First-principles data

| Crystal | System | Theory | Remark | Core-level Si 2p3/2 binding-energy shift (relative to Si bonded to O and 3 C in gaseous SiMe3(OMe)) [eV] | Initial-state part of the Si 2p3/2 shift (relative to Si bonded to O and 3 C in gaseous SiMe3(OMe)) [eV] | Final-state (screening) part of the Si 2p3/2 shift (relative to Si bonded to O and 3 C in gaseous SiMe3(OMe)) [eV] |
|---|---|---|---|---|---|---|
| dehydrated amorphous SiO₂ with strained, exposed Si sites and 1.4 free OH/nm² | Si atom (bonded to O and 3 C) of intact adsorbed SiMe3(OMe), adsorbed at an areal density of 0.69/nm² | r2SCAN ΔSCF on r2SCAN+rVV10 geometries | not checked against measurements; one small patch, and a learned potential made the glass; the surface is metastable, as it has a lower form | 1.52 | 2.23 | -0.71 |